DFT (PBEsol) gives tetragonal HfGeSe4 (I41/a) a N(E) within ~0.4 eV of E_F of 0.281 states/eV per atom.
DFT (r2SCAN) gives tetragonal Ag4Se3 (I41/amd) a N(E) within ~0.4 eV of E_F of 0.363 states/eV per atom.